Formula	Space group	Theory	Result
trigonal GeSb4Se7	No. 164	the study of doping limits (r2SCAN+rVV10, against HSE06's band edges)	n-type doping limit below the conduction-band bottom 0.327 eV; p-type doping limit above the valence-band top 0.04 eV
Cd5TeSe4	I-4m2	the study of doping limits (r2SCAN+rVV10, against HSE06's band edges)	n-type doping limit below the conduction-band bottom -0.73 eV; p-type doping limit above the valence-band top -0.14 eV
PbMgO3	R3c	the study of doping limits (r2SCAN, against HSE06's band edges)	n-type doping limit below the conduction-band bottom -0.93 eV; p-type doping limit above the valence-band top 1.65 eV
clausthalite (lead(II) selenide)	-	the study of doping limits (r2SCAN, against HSE06's band edges)	n-type doping limit below the conduction-band bottom -0.26 eV; p-type doping limit above the valence-band top -0.57 eV
orthorhombic copper thiophosphate	No. 31	the study of doping limits (r2SCAN+rVV10, against HSE06's band edges)	n-type doping limit below the conduction-band bottom 1.05 eV; p-type doping limit above the valence-band top -1.15 eV; lower doping limit -1.15 eV
rhombohedral Ag2GeTeO6	No. 146	the study of doping limits (r2SCAN, against HSE06's band edges)	n-type doping limit below the conduction-band bottom -0.09 eV; p-type doping limit above the valence-band top 0.89 eV
Cu2InAlSe2S2	P1	the study of doping limits (r2SCAN, against HSE06's band edges)	n-type doping limit below the conduction-band bottom 0.42 eV; p-type doping limit above the valence-band top -0.17 eV; higher doping limit 0.42 eV
CaSn4Te5	I4/mmm	the study of doping limits (r2SCAN+rVV10, against HSE06's band edges)	n-type doping limit below the conduction-band bottom 0.43 eV; p-type doping limit above the valence-band top -0.76 eV
orthorhombic sodium rhodanide	No. 62	the study of doping limits (r2SCAN, against HSE06's band edges)	n-type doping limit below the conduction-band bottom 2.19 eV; p-type doping limit above the valence-band top 1.16 eV
tetragonal Cu2AlBS4	No. 82	the study of doping limits (r2SCAN, against HSE06's band edges)	n-type doping limit below the conduction-band bottom 1.54 eV; p-type doping limit above the valence-band top -0.24 eV; higher doping limit 1.54 eV
orthorhombic ordered Hg0.25Zn0.75O	No. 31	the study of doping limits (r2SCAN, against HSE06's band edges)	n-type doping limit below the conduction-band bottom -1.29 eV; p-type doping limit above the valence-band top 0.23 eV
trigonal BaZrTeO6	No. 163	the study of doping limits (r2SCAN, against HSE06's band edges)	n-type doping limit below the conduction-band bottom 1.03 eV; p-type doping limit above the valence-band top 2.22 eV